According to r2SCAN molecular dynamics, the recoil ejection of Si(OH) from the surface of Si(111), with one OH on each top Si atom (7.871 eV center-of-mass recoil of Si(OH) along the outward normal, with its Si atom 2.15 Å below the highest atom and 3 Si-Si bonds to the substrate, cell area 1.15 nm², T = 0 K, one trajectory) has a greatest force pulling the Si(OH) back of 4.69 eV/Å, a rise of the Si(OH) at the greatest force of 1.09 Å, an angle of its flight from the normal (as the Si(OH) comes clear) of 6 degrees, a kinetic energy of its lateral motion (as the Si(OH) comes clear) of 0.01 eV, a kinetic energy of its rotation and vibration (as the Si(OH) comes clear) of 0.11 eV and a kinetic energy of the slab (as the Si(OH) comes clear) of 0.51 eV.